Simulation summary

Barium on the strontium site in tetragonal SrNi2Si2N [I4/mmm, no. 139] (substitution level 1/5) was studied in r2SCAN, where its electronic density of states near the Fermi level (within about 0.4 eV) equals 0.355 states/eV per atom. A neutral Ru-on-In antisite in Nb2Ru3In [P4/mmm] (24-atom cell) was studied in r2SCAN, where its electronic density of states near the Fermi level (within about 0.4 eV) equals 0.847 states/eV per atom. Within LDA, trigonal ZrMoS4 [P-3m1, no. 164] is found to have an electronic density of states near the Fermi level (within about 0.4 eV) of 0.247 states/eV per atom. Within PBEsol, monoclinic Bi3Sb2Se [C2/m, no. 12] is found to have an electronic density of states near the Fermi level (within about 0.4 eV) of 0.469 states/eV per atom, an arithmetic mean of the Voigt and Reuss shear moduli of 14.93 GPa, an isotropic Young's modulus in the Voigt–Reuss–Hill (VRH) scheme of 41.32 GPa, a ν (Hill average) of 0.384, a polycrystalline P-wave velocity of 3.008 km s⁻¹ and a polycrystalline transverse sound velocity of 1.305 km s⁻¹. P substituting for O in Sr2CoO2Br2 [I4/mmm] (1 in 10) was studied in r2SCAN+D3(BJ) (remark: doubtful: two programs disagree under rVV10), where its electronic density of states near the Fermi level (within about 0.4 eV) equals 0.067 states/eV per atom. Within HISS, titanium on the tantalum site (6-fold site) in hexagonal Ta4AlC3 [P6_3/mmc, no. 194] (12.5% Ti doping) is found to have an electronic density of states near the Fermi level (within about 0.4 eV) of 0.203 states/eV per atom. Within r2SCAN, orthorhombic VCoNi3Si7 [Amm2, no. 38] is found to have an electronic density of states near the Fermi level (within about 0.4 eV) of 0.343 states/eV per atom. Platinum on the silicon site in B2 RuSi (substitution level 1/16) was studied in HISS, where its electronic density of states near the Fermi level (within about 0.4 eV) equals 0.157 states/eV per atom. A neutral vacant nitrogen site (site 6 of 6) in trigonal Cr3NbTi2N6 [P3m1, no. 156] (calculated in a cell of 48 atoms) was studied in PBEsol, where its electronic density of states near the Fermi level (within about 0.4 eV) equals 0.525 states/eV per atom, its spin polarisation in the vicinity of the Fermi level equals 26.04 %, its net magnetic moment of the simulation cell (spin only) equals 27.06 Bohr magnetons and its maximum site-projected spin moment equals 2.122 Bohr magnetons. Within HSE06, platinum on the iridium site in A15 Nb3Ir (substitution level 1/8) is found to have an electronic density of states near the Fermi level (within about 0.4 eV) of 0.548 states/eV per atom. tetragonal La2Pd3AgP4 [P-4m2, no. 115] was studied in HSE03, where its electronic density of states near the Fermi level (within about 0.4 eV) equals 0.270 states/eV per atom. Nickel on the cobalt site in monoclinic Zr3Co4Ge4 [C2/m, no. 12] (substitution level 1/12) was studied in r2SCAN, where its electronic density of states near the Fermi level (within about 0.4 eV) equals 0.659 states/eV per atom. Within MS-PBEl, monoclinic In6NSb2PAs2 [Cm, no. 8] is found to have an electronic density of states near the Fermi level (within about 0.4 eV) of 0.133 states/eV per atom. Within HSE06, a neutral vacant carbon site in hexagonal Ta2Nb4CN5 [P-6m2, no. 187] (calculated in a cell of 48 atoms) is found to have an electronic density of states near the Fermi level (within about 0.4 eV) of 0.173 states/eV per atom. Within r2SCAN, a neutral hafnium-on-niobium antisite defect in rhombohedral TiHf2NbC4 [R3m, no. 160] (calculated in a cell of 32 atoms) is found to have an electronic density of states near the Fermi level (within about 0.4 eV) of 0.192 states/eV per atom. When MnSn2 (I4/mcm) is measured, the ordered moment is 2.33 μB (tetragonal, for Mn, 4.2 K). Within TASK, tetragonal MnSn2 [I4/mcm, no. 140] is found to have an electronic density of states near the Fermi level (within about 0.4 eV) of 0.541 states/eV per atom, a spin polarisation in the vicinity of the Fermi level of -32.32 % and a maximum site-projected spin moment of 3.429 Bohr magnetons. Zirconium on the ruthenium site in tetragonal RuO2 [P4_2/mnm, no. 136] (12.5% Zr doping) was studied in r2SCAN, where its electronic density of states near the Fermi level (within about 0.4 eV) equals 0.590 states/eV per atom. Within BEEF-vdW, Sn substituting for Al in Pd2CuAl4 [P4/mmm] (1 in 16) is found to have an electronic density of states near the Fermi level (within about 0.4 eV) of 0.288 states/eV per atom. A neutral carbon interstitial in monoclinic YAu8Al4 [C2/m, no. 12] (calculated in a cell of 26 atoms) was studied in MS1, where its electronic density of states near the Fermi level (within about 0.4 eV) equals 0.300 states/eV per atom. tetragonal Ni10Ag2ZnSb3 [P4mm, no. 99] (dopant pair: middle) was studied in PBEsol, where its electronic density of states near the Fermi level (within about 0.4 eV) equals 0.646 states/eV per atom and its binding energy Eb of the defect pair (negative for attraction) equals -0.984 eV. Within r2SCAN, Ca substituting for Y (15-fold site) in Y5Si3 [P63/mcm] (10% Ca) is found to have an electronic density of states near the Fermi level (within about 0.4 eV) of 0.551 states/eV per atom. Cl substituting for S in MoCS [Cmc21] (1 in 12) was studied in r2SCAN, where its electronic density of states near the Fermi level (within about 0.4 eV) equals 0.216 states/eV per atom. hexagonal CuAg3 [P6_3/mmc, no. 194] was studied in PBEsol, where its electronic density of states near the Fermi level (within about 0.4 eV) equals 0.309 states/eV per atom and its mixing energy relative to Ag and Cu in the P63/mmc structure equals 68.97 meV per atom. L12 NbRu3 was studied in MS1, where its electronic density of states near the Fermi level (within about 0.4 eV) equals 1.060 states/eV per atom. Cr substituting for Ir in L10 VIr [P4/mmm] (1 in 16) was studied in PBEsol, where its electronic density of states near the Fermi level (within about 0.4 eV) equals 1.066 states/eV per atom, its spin polarisation in the vicinity of the Fermi level equals 1.22 %, its net magnetic moment of the simulation cell (spin only) equals 0.878 Bohr magnetons and its maximum site-projected spin moment equals 1.284 Bohr magnetons. Within HSE06, a neutral vacant phosphorus site (next to 7 Co and 2 Nb) in hexagonal Nb2Co12P7 [P-6, no. 174] (calculated in a cell of 42 atoms) is found to have an electronic density of states near the Fermi level (within about 0.4 eV) of 0.202 states/eV per atom, a spin polarisation in the vicinity of the Fermi level of 29.55 %, a net magnetic moment of the simulation cell (spin only) of 23.04 Bohr magnetons and a maximum site-projected spin moment of 1.617 Bohr magnetons. monoclinic Ca4IrRh2PtSi4 [Pm, no. 6] was studied in LDA, where its electronic density of states near the Fermi level (within about 0.4 eV) equals 0.518 states/eV per atom. Within r2SCAN, antimony on the lead site in trigonal Ag5Pb2O6 [P-31m, no. 162] (substitution level 1/4) is found to have an electronic density of states near the Fermi level (within about 0.4 eV) of 0.065 states/eV per atom. Within rev-vdW-DF2, cubic Hf3Si [Pm-3n, no. 223] is found to have an electronic density of states near the Fermi level (within about 0.4 eV) of 1.081 states/eV per atom. Within BEEF-vdW, orthorhombic CaRhBi [Pnma, no. 62] is found to have an electronic density of states near the Fermi level (within about 0.4 eV) of 0.623 states/eV per atom. Within HSE12, rhombohedral Ta3W [R-3m, no. 166] is found to have an electronic density of states near the Fermi level (within about 0.4 eV) of 0.816 states/eV per atom. Within r2SCAN+rVV10, a neutral Pt interstitial in RaPtBiO6 [P312] (27-atom cell) is found to have an electronic density of states near the Fermi level (within about 0.4 eV) of 0.564 states/eV per atom.